{"formula": "La2RuCuC", "sg": "P4/mmm", "xc": "r²SCAN", "bulk modulus [GPa]": 96}